GGA-PBEsol gives orthorhombic Cs2HfBr2Cl3I (#42) a hole mass (harmonic mean over directions) of 0.751 m_e, a shear modulus (Hill average) of 5.79 GPa, a Young's modulus (Hill average) of 14.64 GPa, a highest zone-centre vibration of the computed cell of 301.9 cm⁻¹, an energy of mixing from Cs2HfBr5I and Cs2HfCl5I in the I4mm structure of 1.813 meV/atom and a Poisson's ratio (Hill average) of 0.264.
GGA-PBEsol predicts that rhombohedral CsAcTe2 (#166) has a hole mass (harmonic mean over directions) of 0.457 m_e, a shear modulus (Hill average) of 13.45 GPa, a Young's modulus (Hill average) of 34.23 GPa, an elastic constant C11 of 44.29 GPa and an elastic constant C12 of 13.89 GPa.
r²SCAN+rVV10 predicts that CdHg2Zn2Se5 (R3m) (remark: doubtful: the gap is so narrow that the bands may be inverted) has a hole mass (harmonic mean over directions) of 0.103 m_e.
HSE gives tetragonal NaAgZnSnS4 (#82) (remark: doubtful) a hole mass (harmonic mean over directions) of 0.659 m_e.
GGA-PBEsol predicts that Mg2ZnCdS4 (Cm) has a hole mass (harmonic mean over directions) of 0.545 m_e, a shear modulus (Hill average) of 20.60 GPa, a Young's modulus (Hill average) of 55.75 GPa, a highest zone-centre vibration of the computed cell of 356.6 cm⁻¹, a Poisson's ratio (Hill average) of 0.353 and a longitudinal speed of sound in a polycrystal of 5.229 km/s.
DFT-LDA gives triclinic TlHgInBrCl5 (#1) (remark: doubtful: it relaxed to a cell whose proportions differ from the given one's by over 8%) a hole mass (harmonic mean over directions) of 1.091 m_e and an energy of mixing from TlHgInCl6 and TlHgInBr6 in the P312 structure of -2.642 meV/atom.
OFR2 gives rhombohedral LaAl3S6 (#146) a hole mass (harmonic mean over directions) of 0.602 m_e.
optB88-vdW gives monoclinic Zr2TiS4Se2 (#8) a hole mass (harmonic mean over directions) of 0.334 m_e.
GAM predicts that monoclinic Na2Pb2S3 (#12) (remark: doubtful) has a hole mass (harmonic mean over directions) of 0.549 m_e.
GGA-PBEsol predicts that tetragonal Ga5NP4 (#82) has a hole mass (harmonic mean over directions) of 0.251 m_e.
TASK predicts that monoclinic Th2PAsO (#10) (remark: doubtful: the gap is so narrow that the bands may be inverted) has a hole mass (harmonic mean over directions) of 0.486 m_e.
GGA-PBEsol gives rhombohedral Fr3Cu3Sb2 (#166) a hole mass (harmonic mean over directions) of 0.667 m_e, a shear modulus (Hill average) of 5.67 GPa, a Young's modulus (Hill average) of 15.44 GPa, an elastic constant C11 of 27.45 GPa, an elastic constant C12 of 11.94 GPa and an elastic constant C13 of 13.39 GPa.
GGA-PBEsol predicts that monoclinic K4Pt2TeSe3 (#8) (remark: doubtful) has a hole mass (harmonic mean over directions) of 1.549 m_e.
PBEsol+D3 predicts that SrCaMgPSb (Cmc21) has a hole mass (harmonic mean over directions) of 0.410 m_e.
r²SCAN+rVV10 predicts that monoclinic W4SeS2Te5 (#8) has a hole mass (harmonic mean over directions) of 1.508 m_e and an energy of mixing from W4Se3Te5 and W4S3Te5 in the Cm structure of 1.208 meV/atom.
GGA-PBEsol predicts that rhombohedral Cs5CuSb2 (#166) has a hole mass (harmonic mean over directions) of 0.760 m_e, a shear modulus (Hill average) of 5.05 GPa, a Young's modulus (Hill average) of 13.58 GPa, an elastic constant C11 of 26.46 GPa and an elastic constant C12 of 11.55 GPa.
GGA-PBEsol predicts that Ba2SiS5 (Cm) has a hole mass (harmonic mean over directions) of 0.890 m_e.
r²SCAN+D3(BJ) gives monoclinic ThSe2Cl2 (#12) (remark: doubtful) a hole mass (harmonic mean over directions) of 1.204 m_e.
TM predicts that monoclinic Tl4ZrSe4 (#12) has a hole mass (harmonic mean over directions) of 0.362 m_e.
TPSS predicts that a two-dimensional crystal of monoclinic Hf3ZrS2Se6 (#6) (number of layers: 1) has a hole mass (harmonic mean over directions) of 0.191 m_e.
GGA-PBEsol predicts that tetragonal Ba4SnF10 (#87) (remark: doubtful) has a hole mass (harmonic mean over directions) of 5.019 m_e.
OFR2 predicts that monoclinic Ba2OHI (#12) has a hole mass (harmonic mean over directions) of 2.392 m_e.
r²SCAN+D3(BJ) gives a two-dimensional crystal of monoclinic ordered MoS1.5Te0.5 (#12) (thickness of 3 layers) a hole mass (harmonic mean over directions) of 0.797 m_e.
r²SCAN gives monoclinic MgPb7SeS7 (#8) a hole mass (harmonic mean over directions) of 0.289 m_e and an energy of mixing from MgPb7Se8 and MgPb7S8 in the C2/m structure of 2.223 meV/atom.